{"compound": "SrCoAl4", "space_group": "Pmma", "system": "(001) surface, no spin", "method": "r²SCAN", "vacuum work function [eV]": 2.40}
{"compound": "Pt2Ge5", "space_group": "C2/c", "system": "(40-1) surface", "method": "LDA", "vacuum work function [eV]": 4.77}
{"compound": "Bi2O2Se", "space_group": "I4/mmm", "method": "HSE06", "theoretical band-gap energy [eV]": 1.15}
{"compound": "Fe4CoGa2 (11-20)", "space_group": "R-3m, No. 166", "method": "r²SCAN", "remark": "on (11−20), nearest to Co and Fe", "EFS(NH3 dissociation, adjacent fragments, r²SCAN) [eV]": -0.80}
{"compound": "Ba3IrO5", "space_group": "Immm, No. 71", "method": "r²SCAN", "ΔEf [eV per atom]": -2.27}
{"compound": "langasite-type La3Zn3Ge2SbO14", "method": "r2SCAN+U, at the ground state's structure", "estimated depth of the Ce³⁺ 5d level below the conduction band edge [eV]": -0.17}
{"compound": "Pd4SnAs", "space_group": "Pnma", "method": "r²SCAN", "average volume per atom [Å^3/atom]": 16.2}
{"compound": "KNbN2 (102)", "space_group": "Pbca, No. 61", "method": "r²SCAN", "IP [eV]": 3.04}
{"compound": "TlCr3S5", "space_group": "C2/m", "system": "(20-1) surface", "method": "band alignment (HSE06, as a correction to r2SCAN+rVV10)", "remark": "about 0.5 eV less on a face of like energy", "HSE06 CBO vs. CdTe at the lowest-energy facet [eV]": 0.45}
{"compound": "HfNbN3", "space_group": "Pnma", "system": "(100) surface", "method": "r²SCAN", "surface energy per unit area [J/m^2]": 1.22}
{"compound": "Ti8O13", "space_group": "R-3, No. 148", "method": "GW (G0W0 from r2SCAN)", "theoretical band-gap energy [eV]": 0.49}
{"compound": "Sc2SbI2", "space_group": "R-3m, No. 166", "method": "r2SCAN+rVV10", "G-modulus [GPa]": 16, "Young modulus [GPa]": 41}
{"compound": "Sc2Ge3O9", "space_group": "P63/mcm, No. 193", "method": "r²SCAN", "static relative permittivity": 11.1}
{"compound": "CdZn4Se5", "space_group": "I-4m2, No. 119", "method": "r²SCAN", "hydrogenic donor binding energy [meV]": 18.3, "donor Bohr radius [Å]": 40.4, "static dielectric constant for point-charge screening": 9.7}
{"compound": "Sc2Ti2O7", "space_group": "C2/m, No. 12", "method": "r²SCAN", "magnetic moment [μ_B/atom]": 0.00}
{"compound": "LiTiVO4", "space_group": "P4322, No. 95", "method": "r2SCAN+U", "highest magnetic moment on any atom [μB]": 1.48, "saturation magnetization [T]": 0.00, "E(lowest non-FM order) − E(FM) [meV per magnetic atom]": -5}
{"compound": "Fe2WO6", "space_group": "P42/mnm", "system": "(110) surface", "method": "r2SCAN+U+rVV10", "IP [eV]": 7.88}
{"compound": "HfW2O8", "space_group": "C2/c", "method": "HSEsol", "theoretical lowest direct bandgap [eV]": 4.76, "density [g/cm3]": 8.22, "energy above the convex hull of competing phases [meV atom⁻¹]": 37}
{"compound": "Na2Ni(C3H2O3N3)4·6H2O", "space_group": "P-1, No. 2", "method": "r2SCAN+rVV10", "elongation of the Wulff shape": 1.41, "Wulff shape flatness": 1.92, "percentage area of the main crystallographic form in the equilibrium habit [%]": 32, "mean surface energy of the equilibrium morphology [J/m^2]": 0.35, "formation energy of a 5-nanometer particle [eV per atom]": -0.842, "sphericity (Wulff construction)": 0.79}
{"compound": "SrAg8Al4", "space_group": "I4/mmm, No. 139", "method": "r²SCAN", "ΔEf [eV per atom]": -0.18}
{"compound": "K3U4O12", "space_group": "Im-3m, No. 229", "method": "HSE06", "theoretical lowest direct bandgap [eV]": 1.53}
{"compound": "Mg3MnTe4 (110)", "space_group": "I-42m, No. 121", "method": "r2SCAN+rVV10", "surface energy per unit area [J/m^2]": 0.48}
{"compound": "wurtzite-derived beryllium silicon nitride (010)", "system": "atoms: as cut", "method": "DD-RSH-CAM, as a correction to r2SCAN+rVV10", "ionisation energy (DD-RSH-CAM) [eV]": 7.41, "DD-RSH-CAM electron affinity [eV]": -0.09}
{"compound": "LiNi4O5 (001)", "space_group": "I4/m, No. 87", "method": "r²SCAN", "surface energy per unit area [J/m^2]": 1.06}
{"compound": "GeSiS4", "space_group": "I-4, No. 82", "method": "derived from HSE06, and from the study of self-trapping (r2SCAN+rVV10, with the carrier's self-interaction removed), with any spin-orbit correction", "theoretical separation of the self-trapped hole level from the CBM (any SOC correction included in the gap) [eV]": 2.99}
{"compound": "Y2IrO6 (011)", "space_group": "P21/c, No. 14", "method": "r²SCAN", "surface energy per unit area [J/m^2]": 0.82}
{"compound": "Pd8ZnSb2", "space_group": "Immm, No. 71", "method": "r²SCAN", "magnetic moment [μ_B/atom]": 0.00}
{"compound": "Mg3HgS4", "space_group": "P-43m, No. 215", "method": "HSE06", "theoretical lowest direct bandgap [eV]": 2.99, "bandgap calculated with spin–orbit coupling (SOC) [eV]": 2.96, "density [g/cm3]": 3.56, "energy above the convex hull of competing phases [meV atom⁻¹]": 17}
{"compound": "Sc2Mn3Ir", "space_group": "C2/m", "system": "(11-2) surface", "method": "r²SCAN", "vacuum work function [eV]": 3.88}
{"compound": "Sc5Hf5Si6", "space_group": "Amm2", "method": "r2SCAN+rVV10", "elongation of the Wulff shape": 1.03, "Wulff shape flatness": 1.073, "mean surface energy of the equilibrium morphology [J/m^2]": 1.98, "formation energy of a 5-nanometer particle [eV per atom]": -0.485, "sphericity (Wulff construction)": 0.95}
{"compound": "ScMgB (0001)", "space_group": "P-3m1, No. 164", "method": "r²SCAN", "surface energy per unit area [J/m^2]": 0.79}
{"compound": "GdRhTe", "space_group": "F-43m, No. 216", "system": "He_i center", "method": "r²SCAN", "Eb of one added He atom [eV]": -0.72, "relaxation volume Ω_rel of an interstitial helium atom [Å^3]": 2.9, "change in total cell magnetisation on addition of one helium atom [μB]": 0.00}